DFT results

HfMn₃Rh₄ in Im-3m | DFT-r2SCAN | mean atoms-in-molecules (AIM) basin volume for Hf: 12.0 Å3 | mean atoms-in-molecules (AIM) basin volume for Mn: 10.9 Å3 | mean atoms-in-molecules (AIM) basin volume for Rh: 18.4 Å3
NaPbInF6 in P42nm | r2SCAN shifted to the HSE06 gap | lowest photon energy with direct absorption coefficient α_dir ≥ 1 μm⁻¹: 6.05 eV | calculated optical absorption onset relative to Eg: 0.03 eV | lowest photon energy with direct absorption coefficient α_dir ≥ 10 μm⁻¹: 6.07 eV | absorption coefficient at 589 nm from direct transitions: 0.00 per μm | limiting efficiency of a 0.5-micrometre-thick solar cell based on the direct absorption spectrum: 0.0 %
LiNiF₄ in P2₁/c | r2SCAN+U | density-of-states mass of conduction electrons: 5.8 m₀ | effective conduction band density of states (300 K): 3.5e+20 cm^-3 | gap to the next-higher conduction band in the same spin channel: 0.01 eV | exchange splitting between the conduction band minima of the two spin channels: 1.42 eV | hole effective mass: 2.9 m₀ | density of states effective mass of holes: 2.0 m₀
Ca2Pt3AgZn4 in P-4m2 | DFT-r2SCAN | interband imaginary permittivity ε″ at 3 eV: 8.3 | interband imaginary permittivity ε″ at 5 eV: 4.3
BeMoN2 in P63mc | DFT-r2SCAN | in-plane (ab) hole effective mass: 0.44 m₀ | effective mass of holes in the c direction: 0.68 m₀
Ti6VIn in R-3m | DFT-r2SCAN | net magnetization: 0.38 T | spin polarization ratio at the Fermi level: 19 %
Mn2Si in P-62m | DFT-r2SCAN | Re εr at 633 nm wavelength: -0.19 | imaginary part of the dielectric constant at a wavelength of 633 nm: 21
MnRh₄ZnGa₂ in P4/mmm | DFT-r2SCAN | Mn 3d orbital occupancy per atom: 5.5 | occupied Mn 3d band centre relative to EF: -2.90 eV | Rh 4d orbital occupancy per atom: 8.5 | occupied Rh 4d band centre relative to EF: -2.59 eV | Zn 3d orbital occupancy per atom: 10 | occupied Zn 3d band centre relative to EF: -7.18 eV